Calculated properties

crystal, case, functional, mean Bader charge of Tm [e], mean Bader charge of Hf [e], mean Bader charge of Zr [e], mean Bader charge of O [e]
"tetragonal (P42/nmc) phase of Hf₀.₅Zr₀.₅O₂ doped with Tm on 12.5% of cation sites, with 3.12% of the O sites vacant for charge compensation", "zero pressure, one Hf₁₄Zr₁₄Tm₄O₆₂ SQS", r2SCAN+rVV10, 2.23, 2.74, 2.69, -1.37